First-principles data

| compound | symmetry | case | functional | remark | lowest zone-center optical phonon frequency (negative if imaginary) [1/cm] |
|---|---|---|---|---|---|
| Ni3Si | Fm-3m | - | HISS | - | 207.1 |
| Li₃GdAs₂ | P3̄m1 | - | GGA-PBEsol | - | 114.4 |
| Ca₂PbS₃ | P3̄m1 | - | GGA-PBEsol | doubtful | 63.17 |
| TiCuSi2 | P4/nmm | - | HSE | - | 146.1 |
| ScTiP₂ | R3̄m | - | GGA-PBEsol | - | 205.8 |
| hafnium trisulfide | P2₁/m | +3% uniaxial strain along [100] | LDA | - | 71.69 |
| ZrRuSi2 | R-3m | on the lattice of ZrCoSi2 | GGA-PBEsol | - | 195.1 |
| KNaBa₂Br₆ | R3 | - | r²SCAN | - | 40.61 |